crystal, space group, system, theory, result
NaLaRhH5, P4/nmm, -, r2SCAN meta-GGA, ρ_calc 4.39 g cm⁻³; ΔE vs. competing phases 47 meV/atom; cohesive energy 3.27 eV per atom
LaYBi2, R-3m, -, r²SCAN+rVV10, mean atomic volume 34 Å^3/atom
La3Ga, "Cmcm, #63", -, DFT (PBE), ρ_calc 6.23 g cm⁻³; ΔE vs. competing phases 43 meV/atom; cohesive energy 4.10 eV per atom; electronic density of states at the Fermi level N(E_F) 1.62 per eV per atom
LiAl7Si2N10, "Pca2_1, #29", -, r2SCAN meta-GGA, magnetic moment per atom 0.0 μB/atom
YAu2Sn, "Fm-3m, #225", "wavelength: 633, thickness: 10", "PBE, from the optical spectrum", intraband plasma frequency 6.42 eV
Ti3Mo2Ga3H, "C2/m, #12", -, r2SCAN meta-GGA, mean atomic volume 14 Å^3/atom
NaSnCl3, "R3c, #161", -, HSE06 hybrid DFT, calculated minimum direct energy gap 4.56 eV; ρ_calc 2.61 g cm⁻³
Y3Mg3N5, "R3m, #160", -, r2SCAN meta-GGA, magnetic moment per atom 0.0 μB/atom
ordered Sr0.5Ca0.5Ga3, "Imma, #74", -, "r²SCAN+rVV10, from the Fermi surface", average plasma frequency 3.77 eV
Ca3GeO, "P-62c, #190", temperature: 300, "PET-OMat, anharmonic (SCPH), on a structure that the potential relaxed and DFT didn't", "minimum static SCPH frequency in the supercell at 300 K with a machine-learning interatomic potential 21 1/cm; SCPH static frequency of the lowest cell-doubling phonon at 300 K with an MLIP 33 1/cm; SCPH anharmonicity parameter σ at T = 300 K with quantum nuclear motion, using a machine-learning interatomic potential 0.24; SCPH phonon free energy at 300 K using a machine learning interatomic potential -13.1 meV/atom; onset temperature of phonon stability (SCPH, ML potential) 0.0 K"
Li4Zn(CN2)C, "P-6m2, #187", -, r2SCAN meta-GGA, ΔE_f -0.3 eV per atom
HfSb2, "P4/nmm, #129", -, r2SCAN meta-GGA, transport spin polarisation P_t (negative for minority spin) 0.0 %
In7GeIrO7, R3m, -, r2SCAN meta-GGA, calculated minimum direct energy gap 1.61 eV
CsPd5TlTe2, "P4/mmm, #123", -, r²SCAN+rVV10, ρ_calc 9.00 g cm⁻³; ΔE vs. competing phases 143 meV/atom; cohesive energy 3.76 eV per atom; electronic density of states at the Fermi level N(E_F) 0.60 per eV per atom
BiSn2Te4, "R-3m, #166", -, DFT (PBEsol), ΔE_f -0.2 eV per atom
Li4AuH3, R-3m, -, vdW-DF3-opt2, magnetic moment per atom 0.0 μB/atom
AgInSiTe4, I-4, -, r2SCAN meta-GGA, mean atomic volume 33 Å^3/atom
Rh2SiP2, "P6_3/mmc, #194", element: Rh, "r²SCAN, with a core hole", mean Rh 3d5/2 core-level binding energy from core-hole calculations 307.77 eV; range of Rh 3d5/2 core-level binding energies across sites 0.00 eV
Cs2SnBi2, Ibam, "gap: own, wavelength: 589, thickness: 500", r2SCAN meta-GGA, calculated absorption onset relative to the band gap 0.28 eV; calculated Kane energy E_P of the lowest direct interband transition 1.51 eV
ZrTe4Se, "Cmcm, #63", -, HSE06 hybrid DFT, calculated band gap E_g 0.2 eV
Tl2CdSe2, "P-4m2, #115", -, r²SCAN+rVV10, ρ_calc 7.86 g cm⁻³; cohesive energy 2.79 eV per atom
NbSe2Cl2, "C2/m, #12", -, r²SCAN+rVV10, ρ_calc 4.57 g cm⁻³; ΔE vs. competing phases -8 meV/atom; cohesive energy 4.12 eV per atom
Na2BiInS4, P2/c, -, r2SCAN meta-GGA, mean atomic volume 22 Å^3/atom
ScPdAu3, "Cm, #8", -, r2SCAN meta-GGA, ΔE_f -0.6 eV per atom
NiS, "R3m, #160", -, r2SCAN meta-GGA, flat-surface solar absorptance 45 %; visible light transmittance of a film 200 nm thick 0.0 %; reflectance at 633 nm 60 %; localized surface plasmon resonance quality factor −ε_1/ε_2 at 633 nm 0.11; reflectance difference between polarizations at 633 nm 8 points
Li5Pt4Bi4, "P-43m, #215", -, r²SCAN+rVV10, ρ_calc 10.73 g cm⁻³; ΔE vs. competing phases 20 meV/atom; cohesive energy 3.76 eV per atom; electronic density of states at the Fermi level N(E_F) 0.46 per eV per atom
CaIn5Sn2, "P4/mmm, #123", -, r2SCAN meta-GGA, ρ_calc 6.69 g cm⁻³; ΔE vs. competing phases 67 meV/atom; cohesive energy 2.73 eV per atom; electronic density of states at the Fermi level N(E_F) 0.48 per eV per atom
Cs2WO4, "R3m, #160", -, r2SCAN meta-GGA, ΔE_f -2.3 eV per atom
KMo3S6, P-62m, -, r²SCAN+rVV10, ΔE_f -1.0 eV per atom
GaTeBr, "Pnnm, #58", -, r²SCAN+rVV10, ΔE_f -0.7 eV per atom
Hg3SiF6, "P2/m, #10", -, r²SCAN+rVV10, ρ_calc 7.34 g cm⁻³; ΔE vs. competing phases -26 meV/atom
TlPb2InS4, "Cmmm, #65", -, HSE06 hybrid DFT, calculated minimum direct energy gap 1.17 eV